Simulation summary

1. HfIn3Se8Y3 (space group R-3m, no. 166), at 300 K: r²SCAN+rVV10 cubic forces at classical thermal displacements percent of harmonic 20, four phonon percent of heat carrying phonons scattering 24, tunnelling percent of conductivity 24
2. MgO6Rh2Sn (space group R3, no. 146), at 600 K: DFT-r2SCAN cubic forces at classical thermal displacements percent of harmonic 19, four phonon percent of heat carrying phonons scattering 5, tunnelling percent of conductivity 2
3. O3RhSm (space group Pnma, no. 62), at 300 K: DFT-r2SCAN frequency below which heat is carried in 100 nm grains (50%) 92 cm-1, frequency below which heat is carried in 100 nm grains (90%) 246 cm-1
4. Ga2GeS (space group I-42d, no. 122): DFT-HSE06 electronic permittivity 10.3, refractive index 3.21, birefringence 0.128, reflectance below the gap 0.276, electronic polarisability 15.9 Å³ per formula unit
5. NiRhF6 (space group R-3), at 600 K: r²SCAN+U cubic forces at classical thermal displacements percent of harmonic 25, four phonon percent of heat carrying phonons scattering 15, tunnelling percent of conductivity 11
6. Ruddlesden–Popper Ba3O7Zr2, at 300 K: DFT-r2SCAN median free path (heat carriers) 4.3 nm, median speed (heat carriers) 3.0 km/s, median lifetime (heat carriers) 2.3 ps
7. SrAl4S7 (space group Pmn21): DFT-HSE06 electronic permittivity 4.29, refractive index 2.07, birefringence 0.016, reflectance below the gap 0.122, electronic polarisability 34.7 Å³ per formula unit
8. Au2F8Sb (space group C2/m, no. 12): r²SCAN+rVV10 volume 14.2 Å³/atom
9. O4SnZr (space group C2/c, no. 15): DFT-r2SCAN rms displacement along one axis at 0 K (Zr) 0.033 Å, rms displacement along one axis at 0 K (Sn) 0.030 Å, rms displacement along one axis at 0 K (O) 0.053 Å
10. rhombohedral Bi: r²SCAN+SOC (remark: The undoped crystal's own electrons and holes change the coefficient by 10 μV/K or more up to 10¹⁹ per cm³ at 300 K, up to 10²⁰ at 600 K and up to 10²⁰ at 900 K, and the second set's often at heavier doping and lower temperature too. Those values, of which some even have their sign reversed, hang on the overlap, and on giving electrons and holes the same relaxation time. r2SCAN can close a real gap. HSE06 gives these bands no gap) undoped conductivity over relaxation time (a, 300 K) 5.1 ×10¹⁸ per Ω m s, undoped conductivity over relaxation time (a, 600 K) 12 ×10¹⁸ per Ω m s, undoped conductivity over relaxation time (a, 900 K) 23 ×10¹⁸ per Ω m s, undoped conductivity over relaxation time (c, 300 K) 3.8 ×10¹⁸ per Ω m s, undoped conductivity over relaxation time (c, 600 K) 8.4 ×10¹⁸ per Ω m s, undoped conductivity over relaxation time (c, 900 K) 15 ×10¹⁸ per Ω m s
11. Ba2BiCa2OSb (space group I4mm, no. 107), negative charge carriers (e⁻): HSE06+SOC Seebeck coefficient at 900 K (doping 1e+18 per cm³) -83 μV/K, Seebeck coefficient at 900 K (doping 1e+19 per cm³) -243 μV/K, Seebeck coefficient at 900 K (doping 1e+20 per cm³) -117 μV/K
12. Li6N4W (space group P4_2/nmc, no. 137): DFT-r2SCAN rms displacement along one axis at 0 K (Li) 0.079 Å, rms displacement along one axis at 0 K (W) 0.026 Å, rms displacement along one axis at 0 K (N) 0.055 Å
13. Ga2Se3 (space group I4_1md, no. 109), holes: HSE06+SOC highest power factor over relaxation time (with a coefficient of at least 100 microvolt per K, 300 K) 5.0 ×10¹⁰ W/(m K² s)
14. Ba2In2O5 (space group Ima2), Ba 3d core level, reference: barium, in space group 229: DFT-r2SCAN binding energy from the valence band top 778.25 eV, binding energy shift -2.25 eV, initial state part of the shift -4.09 eV, screening part of the shift 1.84 eV
15. Cd2SeTe (space group R3m, no. 160): r²SCAN+rVV10 and r²SCAN largest longitudinal e 0.20 C/m², largest longitudinal d 4.2 pC/N, largest shear d 6.8 pC/N, size of hydrostatic d 0.7 pC/N, largest longitudinal g 45.3 mV m/N, largest thickness coupling k2 0.5 %
16. Co3O2F4 (space group P21/c): r²SCAN+U vibrational free energy (50 K) 58 meV/atom, vibrational free energy (100 K) 57 meV/atom, vibrational free energy (200 K) 48 meV/atom, vibrational free energy (298 K) 31 meV/atom, vibrational free energy (600 K) -60 meV/atom, vibrational free energy (1000 K) -237 meV/atom